DFT results

formula & space group & case & theory & remark & result \\
\hline
AlIn$_2$P$_2$Sb & P3m1 & - & DFT (PBEsol) & without LO-TO splitting & maximum zone-center phonon frequency (no LO-TO splitting) 419 cm-1 \\
Al$_3$Ga$_3$TeSe$_2$S$_3$ & P31m & (0001) plane strained biaxially by -1% & HSE06+D3(BJ) & without LO-TO splitting & maximum zone-center phonon frequency (no LO-TO splitting) 446 cm-1 \\
Sr$_2$ZnAsBi & P2$_1$/m & - & PET-OMAD-S+D3(BJ) (machine-learned potential) & - & bulk modulus K 32 GPa \\
GaCuSSe & I2$_1$2$_1$2$_1$ & - & PBEsol+U & - & cell volume per atom 19.8 A^3/atom \\